Calculations on the reaction WOI3* → WI3* + O* on Si-terminated tetragonal WSi2(112) with RPBE//rev-vdW-DF2 (remark: this method puts whole depositions too far uphill; the surface itself rearranges) yield a reaction energy for separately adsorbed reactants and products of -1.15 eV.
With rev-vdW-DF2//r²SCAN+rVV10, we obtain for AsH3 adsorbed on α-cristobalite SiO2(101) with 4.9 Si-CH3 per nm² (coverage 0.61 per nm², intact) (remark: not checked against measurements) an adsorption energy, defined as E(adsorbate/surface) − E(surface) − E(free adsorbate) of -0.17 eV.
With DD-RSH-CAM, we obtain for the Cu_Li defect in LiNbO3-type LiTaO3 (remark: less sure for a partly filled d or f shell; this method missed its lab check) a transition level ε(2+/1+) measured from the VBM of 1.74 eV, a transition level ε(2+/1+) measured down from the CBM of 4.88 eV, a transition level ε(1+/0) measured from the VBM of 4.83 eV and a transition level ε(1+/0) measured down from the CBM of 1.79 eV.
With ωB97M-V without VV10//ωB97X-D3(BJ), we obtain for gaseous GaBrI (name: bromoiodogallium) (remark: not checked against measurements) a mean static electronic polarisability of 13.9 Å^3.